| formula | system | method | remark | E_seg at the most favorable segregation site, relative to a substitutional site in bulk Mo (negative if bound) [eV] |
|---|---|---|---|---|
| S at a Σ = 19 (116)[1-10] symmetric tilt GB in body-centred cubic Mo | 1 solute atom per 0.61 nm² | DFT (PBEsol) | the same calculation in r2SCAN missed its lab check | -3.01 |